Computed values

Crystal  Space group  System  Method  Computed Eg [eV]
Al5IrTa2  C2/m  [010] axis strained uniaxially by +3.6%  PBEsol  0.00